Computed values

Formula, Symmetry, Method, Result
Er2Fe3Si5, P4/mnc, r2SCAN meta-GGA, μ_net without 4f moments 0.00 μB per formula unit
tetragonal ScNd2Si2, "P4/mbm, No. 127", r2SCAN meta-GGA, μ_net without 4f moments 0.45 μB per formula unit; magnetisation excluding the 4f contribution 0.044 T; percent spin polarization at the Fermi level excluding 4f moments 13
tetragonal Cu2Sm3NdO8, "P4mm, No. 99", r2SCAN meta-GGA, μ_net without 4f moments 0.00 μB per formula unit
Tm2Fe12P7, P-6, r2SCAN meta-GGA, μ_net without 4f moments 0.00 μB per formula unit
Cs2Pr2PaSe6, C2/m, r²SCAN+rVV10, μ_net without 4f moments 1 μB per formula unit; magnetisation excluding the 4f contribution 0.029 T
tetragonal Co4DyB4, "P4_2/nmc, No. 137", r2SCAN meta-GGA, μ_net without 4f moments 0.00 μB per formula unit
hexagonal Sn4Ga2Mn6Tm, "P6/mmm, No. 191", r2SCAN meta-GGA, μ_net without 4f moments 0.00 μB per formula unit
triclinic C12H18Dy2N2NiO20, "P-1, No. 2", r²SCAN+U+rVV10, μ_net without 4f moments 2 μB per formula unit; magnetisation excluding the 4f contribution 0.041 T
rhombohedral NpDy3Rb3S8, "R-3m, No. 166", r²SCAN+rVV10, μ_net without 4f moments 0.00 μB per formula unit
SmFeSb3, Pbcm, r2SCAN meta-GGA, μ_net without 4f moments 0.00 μB per formula unit
hexagonal FeTb6Sb2, "P-62m, No. 189", r²SCAN+rVV10, μ_net without 4f moments 0.50 μB per formula unit; magnetisation excluding the 4f contribution 0.024 T; percent spin polarization at the Fermi level excluding 4f moments -27
Tb2Cu(SO4)2(TeO3)2, P-1, r2SCAN meta-GGA, μ_net without 4f moments 0.00 μB per formula unit
green phase CuTm2BaO5, -, r2SCAN meta-GGA, μ_net without 4f moments 0.00 μB per formula unit
rhombohedral Al3Co14Pr2, "R-3m, No. 166", r2SCAN meta-GGA, μ_net without 4f moments 21.71 μB per formula unit; magnetisation excluding the 4f contribution 0.98 T; percent spin polarization at the Fermi level excluding 4f moments -56
orthorhombic UNdBr6, "Amm2, No. 38", r²SCAN+rVV10, μ_net without 4f moments 3 μB per formula unit; magnetisation excluding the 4f contribution 0.15 T
tetragonal Al8Mn4Er, "I4/mmm, No. 139", r2SCAN meta-GGA, μ_net without 4f moments 0.00 μB per formula unit
tetragonal Mn2TmGe2, "I4/mmm, No. 139", r2SCAN meta-GGA, μ_net without 4f moments 0.00 μB per formula unit